Calculated properties

Crystal; Space group; System; Theory; Remark; Result
(11-20)-oriented ZnSiN2 surface; R-3m; t_film = 8.5 Å; HSE06@PBE; -; theoretical direct gap Eg,dir 2.602 eV
WTiRu2O8; Cmm2; -; DFT (PBE); -; "density of states within about 0.4 eV of the Fermi energy 0.382 states/eV per atom; G_Hill 106.5 GPa; aggregate Young's modulus Y (VRH) 278.3 GPa"
Mn2NH; R-3m; -; DFT (PBE); -; "density of states within about 0.4 eV of the Fermi energy 0.553 states/eV per atom; spin polarization ratio near the Fermi energy -8.16 %; highest spin magnetic moment among all atomic sites 1.687 μB"
(100)-oriented SrRu2As2 surface; I4/mmm; t_film = 4.2 Å; DFT (PBEsol); -; "mean nearest-neighbour distance 2.523 Å; film thickness measured between the outermost atomic centers 2.806 Å; closest atom–atom distance 2.355 Å"
GeSi5C5Sn; P3m1; neutral Si vacancy (site 2 of 5), 36-atom cell; DFT (PBEsol); -; density of states within about 0.4 eV of the Fermi energy 0.191 states/eV per atom
AgAlO2; P63/mmc; neutral H interstitial, 32-atom cell, from the pure elements; PW91; doubtful: it includes the strain energy of another functional's geometry; formation energy 1.5 eV
Mo3SnS8; P-6m2; neutral molybdenum-site vacancy (VMo) (site 2 of 2), calculated in a cell of 36 atoms; rev-vdW-DF2; -; density of states within about 0.4 eV of the Fermi energy 0.172 states/eV per atom
(100)-oriented PbSiGe2 surface; Pmn21; t_film = 6.3 Å; DFT (PBE); doubtful; density of states within about 0.2 eV of the Fermi energy 0.244 states/eV per atom
Li2HfF6; P-31m; neutral Hf-on-Li antisite, 27-atom cell, from the pure elements; MS2; doubtful: it includes the strain energy of another functional's geometry; formation energy 5.2 eV
WMo3SSe7; P3m1; neutral tungsten-on-selenium antisite defect (WSe) (site 5 of 7), relative to the pure elements, supercell of 36 atoms; DFT (PBE); doubtful: it includes the strain energy of another functional's geometry; formation energy 5.5 eV
Ca3NAs; Pm-3m; -; HSE06@PBE; -; theoretical Eg 1.8 eV
TiAl; Pmmm; -; DFT (PBE); -; density of states within about 0.2 eV of the Fermi energy 0.953 states/eV per atom